{"formula": "Ti3N3F2", "sg": "I4/mmm, #139", "xc": "r2SCAN", "shear elastic modulus [GPa]": 126, "Young's modulus (Y) [GPa]": 317}
{"formula": "CuRbTe2Se2", "sg": "P2_12_12_1, #19", "xc": "r2SCAN", "shear elastic modulus [GPa]": 8, "Young's modulus (Y) [GPa]": 20}
{"formula": "SrNi2Ge", "sg": "P63/mmc", "xc": "PBEsol", "shear elastic modulus [GPa]": 36, "Young's modulus (Y) [GPa]": 93}
{"formula": "Li4IrGa2", "sg": "R-3m", "xc": "r2SCAN", "shear elastic modulus [GPa]": 32, "Young's modulus (Y) [GPa]": 80}
{"formula": "Sn4TiS6", "sg": "Cc, #9", "xc": "r²SCAN+rVV10", "shear elastic modulus [GPa]": 9, "Young's modulus (Y) [GPa]": 24}
{"formula": "Re2PaGe", "sg": "Fm-3m, #225", "xc": "PBEsol", "shear elastic modulus [GPa]": 29, "Young's modulus (Y) [GPa]": 83}
{"formula": "BaCo2Sb2O8", "sg": "R-3", "xc": "r²SCAN+U", "shear elastic modulus [GPa]": 30, "Young's modulus (Y) [GPa]": 75}
{"formula": "Lu5Y5Pt8Cu2Sn2Sb8", "sg": "I-4", "xc": "r2SCAN", "shear elastic modulus [GPa]": 54, "Young's modulus (Y) [GPa]": 138}
{"formula": "NiGaAl2", "sg": "Pnma", "xc": "r2SCAN", "shear elastic modulus [GPa]": 71, "Young's modulus (Y) [GPa]": 177}
{"formula": "ZrPdS2", "sg": "P3m1, #156", "xc": "r²SCAN+rVV10", "shear elastic modulus [GPa]": 28, "Young's modulus (Y) [GPa]": 77}
{"formula": "ordered LuBr2.5Cl0.5", "sg": "Pnc2, #30", "xc": "r2SCAN", "shear elastic modulus [GPa]": 9.3, "Young's modulus (Y) [GPa]": 22.8}
{"formula": "PdCuTe", "sg": "Pnma, #62", "xc": "r2SCAN", "shear elastic modulus [GPa]": 18, "Young's modulus (Y) [GPa]": 52}
{"formula": "Na4Pd2O", "sg": "I4/mmm", "xc": "r2SCAN", "shear elastic modulus [GPa]": 26, "Young's modulus (Y) [GPa]": 67}
{"formula": "MgSc5B4N4", "sg": "R-3m, #166", "xc": "r2SCAN", "shear elastic modulus [GPa]": 146, "Young's modulus (Y) [GPa]": 345}
{"formula": "GaAuMg", "sg": "Pnma, #62", "xc": "r2SCAN", "shear elastic modulus [GPa]": 26, "Young's modulus (Y) [GPa]": 71}
{"formula": "Ni7Fe", "sg": "Fm-3m, #225", "xc": "r2SCAN", "shear elastic modulus [GPa]": 105, "Young's modulus (Y) [GPa]": 271}
{"formula": "NH4Na2Tl3Be2InAlF14", "sg": "P1", "xc": "r2SCAN", "shear elastic modulus [GPa]": 15, "Young's modulus (Y) [GPa]": 40}
{"formula": "PdLaSi3", "sg": "I4mm, #107", "xc": "r2SCAN", "shear elastic modulus [GPa]": 58, "Young's modulus (Y) [GPa]": 149}
{"formula": "Ca2Sr3Ge", "sg": "P4_132, #213", "xc": "r2SCAN", "shear elastic modulus [GPa]": 6, "Young's modulus (Y) [GPa]": 16}
{"formula": "V3Zn3Na4O12Cl", "sg": "R3c, #161", "xc": "r2SCAN", "shear elastic modulus [GPa]": 14, "Young's modulus (Y) [GPa]": 37}
{"formula": "La4CaN4", "sg": "I4/m, #87", "xc": "r2SCAN", "shear elastic modulus [GPa]": 49, "Young's modulus (Y) [GPa]": 123}
{"formula": "Sn3TiHf4O16", "sg": "Immm, #71", "xc": "r2SCAN", "shear elastic modulus [GPa]": 105, "Young's modulus (Y) [GPa]": 271}
{"formula": "Ta4NiC4", "sg": "I4/m", "xc": "PBEsol", "shear elastic modulus [GPa]": 122, "Young's modulus (Y) [GPa]": 313}
{"formula": "GaZn2Ta3C", "sg": "Fd-3m, #227", "xc": "r2SCAN", "shear elastic modulus [GPa]": 123, "Young's modulus (Y) [GPa]": 306}